Computed values

r2SCAN+rVV10 predicts that a 2D sheet of GeSeTe has an average nearest-neighbor distance of 2.652 Å, a lattice parameter a of 3.688 Å and an average distance from the Ge site to its 6 nearest neighbors of 2.691 Å.
rVV10 predicts that CTe14 (R-3m) has a median of the optical transition energies of 1.764 eV.
DFT-HSE06 gives MoMnAs (P-43m) (-0.75% uniaxial strain along [110]) a V/N of 15 Å^3/atom.
r2SCAN+rVV10 gives NiOF3 (C2/m) (-1.6% uniaxial strain along [010]) a lattice parameter a of 11.87 Å, a b of 2.952 Å, a unit cell dimension c of 7.122 Å, a mass density of 3.631 g/cm^3, an average nearest-neighbor distance of 1.723 Å and a shortest F nearest-neighbour distance of 1.765 Å.